DFT results

compound; space group; case; method; remark; result
isolated neutral V–Ni atom pair; -; lowest state found, E(AB) − E(A) − E(B); scalar-relativistic MP2; "not checked against measurements; less sure, as one determinant describes the pair poorly"; pair potential V(r) at r = 2 Å -2.652 eV
2-atom Ti cluster on bare distorted cubic TaN(100); -; -; PBEsol; "a soft, vacancy-free slab, unlike the real crystal; the same calculation in r2SCAN+rVV10 missed its lab check; reactions weren't searched for, so a lower one may exist"; energy of the surface-bond-breaking configuration relative to the lowest-energy intact configuration -0.22 eV
interstitial H solute at the asymmetric 52.2° Σ75 (3 -4 0)/(2 -11 10) boundary in fcc Cu; -; stability rank 3 (of 151 sites, from the most stable down) by ML interatomic potential, 1.04 solute atoms per nm² of area; PBEsol + Landauer transport; "the same calculation in r2SCAN missed its lab check on pure metals' clean boundaries; may depend on the cell's size; may not be converged"; "ΔRA relative to the clean boundary 0 fΩ m²; RA 0.195 fΩ m²; electron reflection coefficient R (mean) 18.6 %; area-normalised Landauer conductance, G/A 0.9518 ×10¹⁵ S/m²"
gaseous CH2CN⁺; -; singlet, cation of: cyanomethyl radical; ωB97X-D3(BJ); -; "bond length r(C-H) 1.093 Å; R_C–C 1.368 Å; bond length r(C-N) 1.167 Å"
gaseous Ga(hfac); -; name: (hexafluoroacetylacetonato)gallium; ωB97M-V without VV10//ωB97X-D3(BJ); -; electric dipole moment 0.71 D
SiHMe3 adsorbed on bare monoclinic HfO2(-111); -; coverage 0.76 per nm², intact; r²SCAN+rVV10; -; "shortest H(adsorbate)-Hf(surface) bond length 2.16 Å; largest Si-H bond length change, adsorbed minus free molecule 0.022 Å; largest Si-C bond length change, adsorbed minus free molecule -0.014 Å"
loss of PF₃⁺ from gaseous Ru(PF₃)₂⁺ to leave neutral Ru(PF₃); -; -; ωB97M-V//ωB97X-D3(BJ); not checked against measurements; ΔE of dissociation at 0 K 5.80 eV
a-Al₂O₃ (7.2 OH/nm²); -; reaction RuCp2 → Ru(C5H5)* + C5H5* (RuCp2 = bis(cyclopentadienyl)ruthenium), lateral cell area: 1.11 nm²; rev-vdW-DF2//r²SCAN+rVV10; "r2SCAN+rVV10 missed its lab check on barriers; a higher saddle may lie on the way; one patch of a glass that a learned potential made; the saddle covers only part of the step; the saddle may be that of another motion; the slab has a lower form"; "activation energy from the adsorbed state 3.37 eV; ETS − E(separated reactants) 2.59 eV"
TiN(111), with a full layer of O in the places of the next N, and H on one O in three; -; "surface Ti atom (bonded to 3 O, and to N of the adsorbate; 0.6 Å above the adsorbate-free surface's top heavy atom) beside adsorbed atomic N, coverage 1.08 per nm²"; PBEsol ΔSCF on r²SCAN+rVV10 geometries; "its lab check passed, but had no case like this; an idealized termination; a bond of the surface opens"; Ti 2p3/2 core-level shift with respect to the substrate line 0.91 eV
adsorbate-free Ru(0001) surface; -; ordered monolayer of the phosphonic acid C11H25O3P (R-PO(OH)2 → RPO3H* + ½ H2, R = undecyl), molecular coverage 4.54 nm⁻², 2 per periodic cell; r²SCAN+rVV10 on rev-vdW-DF2 geometries; "this kind of calculation missed its lab check; such changes were mostly too negative"; work function shift ΔΦ on coating -2.58 eV
gas-phase ion-pair formation e⁻ + Si(NEtMe)(OMe)3 → Si(OMe)3⁻ + NEtMe⁺ (rearranged) + e⁻; -; -; PBE0-D3(BJ)//ωB97X-D3(BJ); not checked against measurements; thermochemical reaction threshold ΔE(0 K) 8.11 eV
h-boron nitride; -; O interstitial (Oᵢ), each chemical potential set to the energy per atom of the pure element; r²SCAN+rVV10 with HSE06 band edges; "a lower state may be missing; not checked against measurements"; "formation energy (EF = Eg/2) 1.25 eV; favoured charge state with the Fermi energy at the middle of the band gap -1 e"
Fe on Mo's site in free-standing monolayer 2H-MoSe2; -; -; HSE06; such values missed their lab check; "(0/-1) thermodynamic transition level above the valence band edge 1.06 eV; (0/-1) thermodynamic transition level below the conduction band edge 0.92 eV; ε(0/-1) vs. vacuum -4.66 eV"
beta-Si3N4; P63/m; Ga on Si's site, charge -1, atom: Si with 4 N at 1.68 to 1.75 Å, 2.9 Å from the defect; r2SCAN; -; "ground-state Bader charge of Si 3.11 e; Si Bader charge variation ΔQ with respect to the perfect lattice 0.00 e"
gaseous NbF3Cl2; -; name: dichlorotrifluoroniobium; binary-encounter-Bethe (BEB) theory on Hartree-Fock orbitals with an ωB97M-V threshold; "not checked against measurements; Hartree-Fock's electronic state may differ from DFT's"; "maximum of the total ionization cross section σ_ion(E) for electron collisions 11.4 Å²; electron energy at the peak of the ionisation cross section 94 eV"
α-AlF₃(01-12) with a single AlF₃ ad-unit; -; reaction AlH* + F* + SiH4(g) → AlH2* + SiH3F(g) at the added Al atom (originally bonded to 5 F), lateral cell area of 1.92 nm²; rev-vdW-DF2//r²SCAN+rVV10; "not checked against measurements; a state may be metastable"; reaction energy of the ligand uptake step 1.03 eV